Computed values

Formula	Case	Functional	Remark	¹⁴N isotropic hyperfine coupling constant [MHz]	¹⁴N dipolar HFCC A$_{dip}$ (A∥ = A$_{iso}$ + 2A_dip) [MHz]
beta-trisilicon tetranitride	$\mathrm{Cr_{Si}}$, charge +1, spin 1/2, about Cs symmetry, nucleus: N with 2 Si at 1.76 Å and 1 Cr at 1.79 Å, 1.79 Å from the atom with the most spin	r2SCAN on HSE06 geometries	in a test radical the isotropic part was over 25% off the all-electron value	-1.98	3.37